DFT results

* BiCuO4 (space group Cmmm), +0.5% biaxial strain in the (001) plane: r²SCAN density of states within about 0.2 eV of the Fermi level 0.380 states/eV per atom, energy relative to the unstrained cell 0.464 meV/atom, mean in-plane stress, positive in tension 1.210 GPa
* intermetallic Y3NiAg2 (space group P4/mmm, #123): LDA density of states within about 0.2 eV of the Fermi level 0.735 states/eV per atom
* intermetallic HfCuSn (space group P6_3mc, #186): HSE density of states within about 0.2 eV of the Fermi level 0.233 states/eV per atom
* Ir3Cu (space group Pmmm): r2SCAN+SOC density of states within about 0.2 eV of the Fermi level 0.880 states/eV per atom, mean Fermi velocity 3.688 10⁵ m/s
* intermetallic Au3Ag2In (space group P-6m2, #187): HSE density of states within about 0.2 eV of the Fermi level 0.237 states/eV per atom
* intermetallic InGa (space group P4/mmm, #123), on the lattice of InSn: GGA-PBEsol density of states within about 0.2 eV of the Fermi level 0.498 states/eV per atom
* tin molybdenum sulfide (SnMoS4) (space group Pm, #6): HSE06+D3(BJ) density of states within about 0.2 eV of the Fermi level 0.248 states/eV per atom
* intermetallic Zr2AgAl (space group I4/mmm, #139), on the lattice of Zr2ZnAl: r²SCAN density of states within about 0.2 eV of the Fermi level 0.764 states/eV per atom, mean Fermi velocity 4.253 10⁵ m/s, Drude plasma energy (mean over directions) 4.709 eV, Drude plasma energy (in the basal plane) 5.057 eV, Drude plasma energy (along c) 3.919 eV, resistivity times mean free path, ρλ (mean over directions) 11.22 10⁻¹⁶ Ω m²
* intermetallic Ti2Ag (space group I4/mmm, #139): optB88-vdW density of states within about 0.2 eV of the Fermi level 0.820 states/eV per atom, mean Fermi velocity 3.042 10⁵ m/s
* hafnium telluride (HfTe) (space group Pnma, #62): r²SCAN density of states within about 0.2 eV of the Fermi level 0.323 states/eV per atom
* calcium magnesium antimonide (CaMgSb) (space group I4/mmm, #139): HSE density of states within about 0.2 eV of the Fermi level 0.173 states/eV per atom, shear modulus (Hill average) 31.04 GPa, Young's modulus (Hill average) 75.87 GPa, elastic constant C11 83.56 GPa, elastic constant C12 38.55 GPa, elastic constant C13 17.39 GPa
* ruthenium germanide (Ru5Ge) (space group P2/m, #10): r²SCAN density of states within about 0.2 eV of the Fermi level 1.034 states/eV per atom
* platinum telluride (PtTe) (space group R-3m, #166): rev-vdW-DF2 density of states within about 0.2 eV of the Fermi level 0.514 states/eV per atom, mean Fermi velocity 7.228 10⁵ m/s
* lanthanum nitride (LaN2) (space group C2/c, #15): WC density of states within about 0.2 eV of the Fermi level 0.494 states/eV per atom, Drude plasma energy (mean over directions) 4.971 eV, resistivity times mean free path, ρλ (mean over directions) 11.02 10⁻¹⁶ Ω m²
* intermetallic AgAl3 (space group C2/c, #15), on the lattice of CuAl3: r²SCAN density of states within about 0.2 eV of the Fermi level 0.330 states/eV per atom
* HfRhNiZn (space group I-4m2): GGA-PBEsol density of states within about 0.2 eV of the Fermi level 0.345 states/eV per atom, mean Fermi velocity 5.765 10⁵ m/s, shear modulus (Hill average) 63.16 GPa, Young's modulus (Hill average) 170.2 GPa, elastic constant C11 225.0 GPa, elastic constant C12 156.4 GPa
* TaCr2 (space group Fd-3m): r²SCAN density of states within about 0.2 eV of the Fermi level 0.864 states/eV per atom, shear modulus (Hill average) 78.50 GPa, Young's modulus (Hill average) 214.2 GPa, elastic constant C11 346.7 GPa, elastic constant C12 222.0 GPa, elastic constant C44 91.59 GPa
* intermetallic Cd5Ag (space group P4/mmm, #123): r²SCAN density of states within about 0.2 eV of the Fermi level 0.371 states/eV per atom, Drude plasma energy (mean over directions) 9.507 eV, Drude plasma energy (in the basal plane) 9.618 eV, Drude plasma energy (along c) 9.280 eV, resistivity times mean free path, ρλ (mean over directions) 8.077 10⁻¹⁶ Ω m², resistivity times mean free path, ρλ (in the basal plane) 7.870 10⁻¹⁶ Ω m²
* intermetallic CaZnGa3 (space group I-4m2, #119): r²SCAN density of states within about 0.2 eV of the Fermi level 0.193 states/eV per atom
* NiAlO3 (space group R-3): GGA-PBEsol density of states within about 0.2 eV of the Fermi level 0.481 states/eV per atom, spin polarisation near the Fermi level 99.99 %, elastic constant C11 346.6 GPa, elastic constant C12 217.4 GPa, elastic constant C13 152.3 GPa, elastic constant C33 364.4 GPa
* B20 nickel monosilicide, +1.2% uniaxial strain along [111]: HSE density of states within about 0.2 eV of the Fermi level 0.248 states/eV per atom, energy relative to the unstrained cell 1.118 meV/atom, uniaxial stress, positive in tension 2.455 GPa
* ZrNb3CN3 (space group Amm2, #38): TM density of states within about 0.2 eV of the Fermi level 0.331 states/eV per atom
* tin carbide (Sn7C) (space group Pm, #6), +3.6% shear strain between [001] and [010]: GGA-PBEsol density of states within about 0.2 eV of the Fermi level 0.233 states/eV per atom, energy relative to the unstrained cell 2.576 meV/atom, shear stress 0.763 GPa
* silver gallium ditelluride (AgGaTe2) (space group R-3m, #166), on the lattice of InGaTe2: r²SCAN density of states within about 0.2 eV of the Fermi level 0.571 states/eV per atom, mean Fermi velocity 5.488 10⁵ m/s, Drude plasma energy (mean over directions) 4.423 eV, Drude plasma energy (in the basal plane) 4.446 eV, Drude plasma energy (along c) 4.377 eV, resistivity times mean free path, ρλ (mean over directions) 15.33 10⁻¹⁶ Ω m²